Simulation summary

We ran r2SCAN meta-GGA on the (0001) surface of O₆Ru₂Sr (P3̄1m) and found that its γ_surf is 0.9 J m⁻².

When Ag₂CdSSnTe₃ (Cm) is calculated with r2SCAN+rVV10, the ΔH_f is -0.3 eV atom⁻¹.

We ran HSE06 hybrid DFT on GaGeO₃ (P3̄1m) (remark: without LO-TO splitting) and found that its highest phonon wavenumber at q = 0 (without LO–TO splitting) is 811 1/cm.

We ran r2SCAN meta-GGA on PaAs (Fm-3m) and found that its bulk modulus K is 123 GPa.

We ran r2SCAN meta-GGA on CdZn2Te3 (Cc) and found that its ΔH_f is -0.6 eV atom⁻¹.

We ran phonons alone in r2SCAN, at 300 K on rock-salt YS (Fm-3m) and found that its r2SCAN electron mean free path at 300 K, including any spin-orbit correction is 4.3 nm and its intrinsic (phonon-limited) resistivity ρ_e-ph at T = 300 K (r²SCAN plus SOC correction, if any) is 23.49 μΩ cm.

When GeInTe (R3̄m) is calculated with HSEsol, the total magnetic moment per atom is 0.0 μ_B/atom.

We ran derived from HSE06, and from the Bethe-Salpeter equation (on r2SCAN's bands, from G0W0's gap), with any spin-orbit correction on SrSnGeO5 (P-1) (gap: G0W0) and found that its optical gap (first bright exciton, SOC-corrected) is 5.20 eV.

When CaAs2O6 (P-31m) is calculated with r2SCAN meta-GGA, the low-frequency dielectric constant is 10.

We ran optB86b-vdW on Cl₂F₄PtRb₂ (I4/mmm) and found that its ΔH_f is -2.0 eV atom⁻¹.

We ran r2SCAN meta-GGA on the (110) surface of CdMn (Pm3̄m) and found that its workfunction is 4.2 eV.

We ran r2SCAN with independent particles and HSE06's gap, at long wavelengths on Ba₃MgO₉Ta₂ (P3̄m1) (gap: HSE06, wavelength: 589, thickness: 500) and found that its index of refraction n(λ → ∞) at the independent-particle level is 2.034 and its independent-particle birefringence Δn in the long-wavelength limit is 0.017.

When MnZrO3 (R-3) is calculated with Meep, on r2SCAN with the gap of HSE06, the 248 nm extinction ratio as a wire-grid polarizer is 8.2 dB and the wire-grid transmission for the passed polarisation at 248 nm is 74 %.

We ran r2SCAN+D4 on W2O3I4 (C2/m) and found that its ΔH_f is -1.2 eV atom⁻¹.

When B₃Mo₂ (P6₃/mmc) is calculated with r2SCAN meta-GGA, the spread of the SC gap Δ(k) over the FS (r2SCAN, incl. any SOC correction) is 38 %, the clean-limit λ_L (r2SCAN, SOC-corrected where applicable) is 48 nm, the coherence length ξ of the defect-free superconductor from r2SCAN, with any correction for spin-orbit interaction is 40 nm, the electron–phonon coupling constant times mean square phonon energy (r2SCAN, including any spin–orbit correction) is 1233 meV² and the electron-phonon-coupling-weighted log-average phonon energy is 29.8 meV.

When In₂P₂Sr (P6₃/mmc) is calculated with r2SCANh (remark: without LO-TO splitting), the highest phonon wavenumber at q = 0 (without LO–TO splitting) is 290 1/cm.

We ran DFT (PBEsol) on ScSiV (P4/nmm) and found that its ΔH_f is -0.7 eV atom⁻¹.

When Cd₃PdSr₂ (Cm) (spin-orbit: if heavy) is calculated with phonons alone in r2SCAN, at 300 K, the intrinsic (phonon-limited) resistivity ρ_e-ph at T = 300 K (r²SCAN plus SOC correction, if any) is 34.23 μΩ cm and the r2SCAN electron mean free path at 300 K, including any spin-orbit correction is 5.1 nm.

We ran a thermal average over PBEsol's bands (fitted to HSE06's, with spin-orbit coupling) on zinc-blende AlP and found that its valence-band conductivity effective mass based on HSE06 bands is 0.685 mₑ.

We ran r2SCAN+rVV10 with independent particles and HSE06's gap, at 589 nm on Ag₂S₃Si (P2₁/c) and found that its birefringence Δn at 589 nm for a photon energy below the direct gap is 0.063 and its n at 589 nm (for ħω < direct E_g) is 2.56.

When O₉SrTi₄ (Pmmn) is calculated with r2SCAN meta-GGA, the total magnetic moment per atom is 0.0 μ_B/atom.

When In₅Pd₂Sc₄ (Pbam) (no spin) is calculated with r2SCAN meta-GGA, the ΔH_f is -0.6 eV atom⁻¹.

We ran r2SCAN+rVV10, from the optical spectrum on BiInSn (Pnma) and found that its Drude plasma frequency is 6.13 eV.

We ran HSE06, of the electrons alone, at long wavelengths on MgO₂Zn (P3m1) and found that its birefringence Δn is 0.001 and its real part of the refractive index is 1.787.